When the reaction CH3CH2OH* → CH2CH2OH* + H* on Ir(111) precovered with 3.1 acac per nm² (1.61 nm² cell, acac: acetylacetonate) is calculated with RPBE//rev-vdW-DF2 (remark: the layer has a lower arrangement that the search missed; the layer rearranges into a higher form than its reference, and a lower one may exist; the search may have missed a lower arrangement of the layer; the reactant is unbound in this method, so this means little), the reaction barrier measured from the adsorbed reactant is 1.27 eV.
We ran r2SCAN+rVV10 on the etch step (*N)3Si(NH2) + HF(g) + HF(g) → (*N)3SiF + HF(g) + NH3(g) (HF replacing NH2, with a second HF as the proton's relay) on amorphous Si3N4 with 4.3 NH2 and 4.3 NH per nm² (starting geometry around one Si atom: Si-N bonds of 1.73, 1.73, 1.79 and 1.79 Å, in a cell of 1.16 nm²) (remark: its edge-sharing tetrahedra may be unusually reactive; one patch of a glass that a learned potential made; one site of one small amorphous model; the surface is metastable, as it has a lower form) and found that its zero-point vibrational energy correction to the overall reaction energy, separated reactants to separated products is 0.03 eV.
When an O atom (bonded to 3 In and 1 Ga; 3.11 Å from the defect) at an O vacancy (charge 0; the missing O was bonded to 2 In and 1 Ga; nearest metals In at 1.6 Å, Ga at 1.6 Å, In at 2.3 Å, In at 3.2 Å and Ga at 3.5 Å) in amorphous In-Ga oxide (In:Ga = 3:1) is calculated with r²SCAN (remark: such values missed their lab check; a learned potential made the glass), the nuclear quadrupole coupling constant C_Q of ¹⁷O is 3.10 MHz and the EFG tensor asymmetry is 0.30.
When one impact of a neutral 25 eV Ar atom on pristine TiN(100) (normal incidence, aimed 0.1 Å from the highest atom (N), path passing 0.10 Å from N at the top and 0.10 Å from Ti 2.2 Å below the top, slab at 0 K) is calculated with r2SCAN molecular dynamics (remark: one trajectory, not a mean), the Ar projectile depth at deepest penetration (from the topmost host atom, positive downward) is -0.68 Å, the minimum over time of the distance from the projectile to the nearest N atom is 1.59 Å, the minimum over time of the distance from the projectile to the nearest Ti atom is 2.24 Å, the maximum recoil energy of any Ti target atom is 6.82 eV and the maximum recoil energy of any N target atom is 6.03 eV.
When single Pb atom on suspended single-layer 1H-MoTe2 with one V_Te in the top face (adatom site after deposition from below) is calculated with r2SCAN+rVV10 (remark: this method missed its lab check), the vertical displacement from the sheet midplane, upward positive is -4.22 Å.
When Cr migration by the vacancy mechanism in Ni2Si (Pnma) (on Ni's site, paired with a vacancy of Ni, axes b < a < c) is calculated with RPBE on r2SCAN geometries, the transition-state chromium magnetic moment is 1.92 μ_B.
We ran r²SCAN on the oxygen interstitial (O_i) in zinc-blende InP (F-43m) (charge 0, C1 but nearly Cs symmetry, atom: the defect's O, with 1 P and 1 In as neighbours) (remark: the defect has a further local mode, which wasn't calculated) and found that its bond angle θ(P-O-In) is 141 °.
We ran transition-state theory on r2SCAN+rVV10 on one H2O molecule in amorphous MgSiO3 (at one cell's bottleneck, in a ring of 2 Mg, 5 Si and 7 O atoms, centred 1.65 Å from the nearest atom of the undisturbed glass, closest contact H to O 1.65 Å) (remark: not checked against measurements; a learned potential made the glass; may hold only below about 10^-10 Pa; for the intact gas, which may also react with the glass; a lower path may be missing; uncertain by an order of magnitude or more; a real film may be far more permeable) and found that its decadic logarithm of the gas permeability coefficient in mol·m⁻¹·s⁻¹·Pa⁻¹ for that cell at infinite dilution and 25 °C is -26.4.